Within DFT (r2SCAN), anilite (Cu7S4) is found to have an absorption cross section per particle volume (C_abs/V) for a small sphere immersed in water, 400 to 700 nm of 5.6 μm²/μm³ and an absorption cross section per particle volume (C_abs/V) for a small sphere immersed in water, 700 to 1350 nm of 6.7 μm²/μm³.

the Sc-Co-In compound Sc4CoIn3 [P4/mmm, No. 123] was studied in DFT (r2SCAN), where its absorption cross section per particle volume (C_abs/V) for a small sphere immersed in water, 400 to 700 nm equals 14 μm²/μm³ and its absorption cross section per particle volume (C_abs/V) for a small sphere immersed in water, 700 to 1350 nm equals 6.5 μm²/μm³.

Within DFT (r2SCAN), the Zr-Co-Al compound Zr4Co3Al16 [P4/mmm, No. 123] is found to have an absorption cross section per particle volume (C_abs/V) for a small sphere immersed in water, 400 to 700 nm of 14 μm²/μm³ and an absorption cross section per particle volume (C_abs/V) for a small sphere immersed in water, 700 to 1350 nm of 4.6 μm²/μm³.

Within DFT (r2SCAN), YAgAl [C2/m] is found to have an absorption cross section per particle volume (C_abs/V) for a small sphere immersed in water, 400 to 700 nm of 25 μm²/μm³ and an absorption cross section per particle volume (C_abs/V) for a small sphere immersed in water, 700 to 1350 nm of 6.1 μm²/μm³.

LaPt2Al2 [I4/mmm] was studied in DFT (r2SCAN), where its absorption cross section per particle volume (C_abs/V) for a small sphere immersed in water, 400 to 700 nm equals 26 μm²/μm³ and its absorption cross section per particle volume (C_abs/V) for a small sphere immersed in water, 700 to 1350 nm equals 4.5 μm²/μm³.

RhIr3 [Pm-3m] was studied in DFT (r2SCAN), where its absorption cross section per particle volume (C_abs/V) for a small sphere immersed in water, 400 to 700 nm equals 6.5 μm²/μm³ and its absorption cross section per particle volume (C_abs/V) for a small sphere immersed in water, 700 to 1350 nm equals 1.8 μm²/μm³.

the Sc-Ta-Ru compound ScTa2Ru3 [P4/mmm, No. 123] was studied in DFT (r2SCAN), where its absorption cross section per particle volume (C_abs/V) for a small sphere immersed in water, 400 to 700 nm equals 8.6 μm²/μm³ and its absorption cross section per particle volume (C_abs/V) for a small sphere immersed in water, 700 to 1350 nm equals 4.9 μm²/μm³.

the vanadium tungsten germanide V6W5Ge [Immm, No. 71] was studied in DFT (r2SCAN), where its absorption cross section per particle volume (C_abs/V) for a small sphere immersed in water, 400 to 700 nm equals 10 μm²/μm³ and its absorption cross section per particle volume (C_abs/V) for a small sphere immersed in water, 700 to 1350 nm equals 3.6 μm²/μm³.

the Cs-Au-Ga compound CsAuGa2 [Cmcm, No. 63] was studied in DFT (r2SCAN), where its absorption cross section per particle volume (C_abs/V) for a small sphere immersed in water, 400 to 700 nm equals 19 μm²/μm³ and its absorption cross section per particle volume (C_abs/V) for a small sphere immersed in water, 700 to 1350 nm equals 5.7 μm²/μm³.

the Ca-Pd-Au compound Ca2Pd2Au [Immm, No. 71] was studied in DFT (r2SCAN), where its absorption cross section per particle volume (C_abs/V) for a small sphere immersed in water, 400 to 700 nm equals 22 μm²/μm³ and its absorption cross section per particle volume (C_abs/V) for a small sphere immersed in water, 700 to 1350 nm equals 8.5 μm²/μm³.

Within DFT (r2SCAN), rock-salt SnS is found to have an absorption cross section per particle volume (C_abs/V) for a small sphere immersed in water, 400 to 700 nm of 7.9 μm²/μm³ and an absorption cross section per particle volume (C_abs/V) for a small sphere immersed in water, 700 to 1350 nm of 2.4 μm²/μm³.

the palladium copper phosphide Pd5CuP [P4/mmm, No. 123] was studied in DFT (r2SCAN), where its absorption cross section per particle volume (C_abs/V) for a small sphere immersed in water, 400 to 700 nm equals 17 μm²/μm³ and its absorption cross section per particle volume (C_abs/V) for a small sphere immersed in water, 700 to 1350 nm equals 4.9 μm²/μm³.

the La-Y-Bi compound La4YBi5 [I4/m, No. 87] was studied in r2SCAN+rVV10, where its absorption cross section per particle volume (C_abs/V) for a small sphere immersed in water, 400 to 700 nm equals 11 μm²/μm³ and its absorption cross section per particle volume (C_abs/V) for a small sphere immersed in water, 700 to 1350 nm equals 4.5 μm²/μm³.

Within DFT (r2SCAN), the nickel indium telluride Ni2InTe [Pbcm, No. 57] is found to have an absorption cross section per particle volume (C_abs/V) for a small sphere immersed in water, 400 to 700 nm of 17 μm²/μm³ and an absorption cross section per particle volume (C_abs/V) for a small sphere immersed in water, 700 to 1350 nm of 5.8 μm²/μm³.

Sc4TeS2 [Cmcm, No. 63] was studied in DFT (r2SCAN), where its absorption cross section per particle volume (C_abs/V) for a small sphere immersed in water, 400 to 700 nm equals 29 μm²/μm³ and its absorption cross section per particle volume (C_abs/V) for a small sphere immersed in water, 700 to 1350 nm equals 7.1 μm²/μm³.

Within DFT (r2SCAN), the Ca-La-Au compound CaLa4Au5 [P4/mmm, No. 123] is found to have an absorption cross section per particle volume (C_abs/V) for a small sphere immersed in water, 400 to 700 nm of 36 μm²/μm³ and an absorption cross section per particle volume (C_abs/V) for a small sphere immersed in water, 700 to 1350 nm of 6.5 μm²/μm³.